DFT results

According to r²SCAN+rVV10, rock-salt HoTe has an absorption cross section per particle volume (C_abs/V) for a small sphere immersed in water, 400 to 700 nm of 33 μm²/μm³ and an absorption cross section per particle volume (C_abs/V) for a small sphere immersed in water, 700 to 1350 nm of 12 μm²/μm³.
According to DFT-r2SCAN, BaAgZn₂ [Cmcm] has an absorption cross section per particle volume (C_abs/V) for a small sphere immersed in water, 400 to 700 nm of 22 μm²/μm³ and an absorption cross section per particle volume (C_abs/V) for a small sphere immersed in water, 700 to 1350 nm of 5.7 μm²/μm³.